Q: What does r2SCAN with semicore states give for an O atom (bonded to 2 In and 1 Ga at 1.85 to 2.19 Å) in a-InGaO (In:Ga = 1:1) (defect-free, quenched sample 2) (remark: such values missed their lab check; a learned potential made the glass)?
A: The quadrupole coupling C_Q of ¹⁷O is -5.21 MHz.

Q: What does a collision-limit estimate on CCSD(T)//PBE0-D3(BJ) give for the gas-phase reaction AlCl3(NH3) → AlCl3 + NH3 (remark: not checked against measurements)?
A: The log10 of an upper bound on the high-pressure rate constant in s⁻¹ (200 °C) is 0.3, the log10 of an upper bound on the high-pressure rate constant in s⁻¹ (300 °C) is 3.2 and the log10 of an upper bound on the high-pressure rate constant in s⁻¹ (400 °C) is 5.3.

Q: What does r2SCAN give for Mg-doped polar orthorhombic Hf0.5Zr0.5O2 (Pca2₁) with Mg on 6.25% of cation sites and charge-compensating vacancies on 3.12% of O sites (stress-free, one quasi-random Hf15Zr15Mg2O62 cell) (remark: not checked against measurements)?
A: The lattice constant a is 5.236 Å, the lattice constant b is 5.056 Å and the lattice constant c is 5.092 Å.

Q: What does HSE06 ΔSCF give for an O atom (bonded to 2 Si at 1.61 to 1.62 Å with an angle of 157°; 4.6 Å into the amorphous SiO2 from the interface) in a stack of SiO2 on Si(001) under 1.5% biaxial tension (remark: atoms' shifts narrowly missed their lab check; one small model of the interface)?
A: The core-level O 1s binding-energy shift (relative to the mean line inside the amorphous SiO2) is 0.12 eV.